transition state of the gas-phase ligand exchange SiH2Cl2 + Si(CH3)3(N(CH3)2) → SiHCl2N(CH3)2 + SiH(CH3)3, singlet reaction channel
functional: ωB97X-D3(BJ)
Si···H separation in the nascent bond: 1.65 angstrom
MBO(Si···H) for the bond being formed: 0.51

the transition state of the gas-phase ligand exchange MoH2(EtCp)2 + SiH3N(CH3)2 → MoH(N(CH3)2)(EtCp)2 + SiH4, singlet path
functional: ωB97X-D3(BJ)
Si···H separation in the nascent bond: 1.61 angstrom
MBO(Si···H) for the bond being formed: 0.63

aqueous SiH2(NH2)-H, before any attack on the bond shown by the dash
functional: B3LYP-D4/C-PCM
interatomic distance r(Si-H) for the bond to the departing group: 1.484 angstrom

intermediate in the aqueous oxidation of the Si-H bond of Si-H at a corner of a ten-atom cage cut from silicon and capped with H, as on a (111) face (a cluster model of silicon) by H2O2 with F⁻, 3 further explicit waters, etchant at 1 mol/L, its parts already together, multistep oxidation; at this point: adduct
functional: B3LYP-D4/C-PCM
interatomic distance r(Si-H) for the bond to the departing group: 1.497 angstrom
Si–O distance to the incoming group: 1.869 angstrom
angle of the new bond relative to the bond to the leaving group: 91 deg

transition state of the gas-phase ligand exchange SiH3N(CH3)2 + Si(CH3)3(N(CH3)2) → SiH2(N(CH3)2)2 + SiH(CH3)3, singlet reaction channel
functional: ωB97X-D3(BJ)
breaking silicon–hydrogen bond distance: 1.89 angstrom
breaking-bond Si-H MBO: 0.30
breaking silicon–nitrogen bond distance: 2.04 angstrom
breaking-bond Si-N MBO: 0.56
Si···N separation in the nascent bond: 1.84 angstrom
MBO(Si···N) for the bond being formed: 0.74

transition state in the aqueous cleavage of the Si-H bond of SiH(GeH3)2-H (a cluster model of SiGe) by acid hydrolysis with H3O⁺, 3 further explicit waters, etchant at 1 mol/L, direct path with no adduct; at this point: Si-O forms, Si-H breaks and 3 H transfers
functional: B3LYP-D4/C-PCM
interatomic distance r(Si-H) for the bond to the departing group: 1.726 angstrom
absolute value of the imaginary frequency: 691 cm⁻¹
interatomic distance r(Si-O) for the developing bond: 2.018 angstrom
angle between the forming bond and the leaving-group bond: 172 deg

second transition state in the aqueous cleavage of the Si-H bond of Si(SiH3)F2-H (a cluster model of silicon) by HF with H3O⁺, 3 further explicit waters, etchant at 1 mol/L, its parts already together, associative path; at this point: Si-H breaks and H transfer
functional: B3LYP-D4/C-PCM
interatomic distance r(Si-H) for the bond to the departing group: 1.701 angstrom
absolute value of the imaginary frequency: 848 cm⁻¹

intermediate in the aqueous cleavage of the Si-H bond of Si(SiH3)3-H (a cluster model of silicon) by F⁻, 1 further explicit water, etchant at 1 mol/L, associative path; at this point: adduct
functional: B3LYP-D4/C-PCM
interatomic distance r(Si-H) for the bond to the departing group: 1.494 angstrom
Si–F distance to the incoming group: 1.871 angstrom
angle of the new bond relative to the bond to the leaving group: 87 deg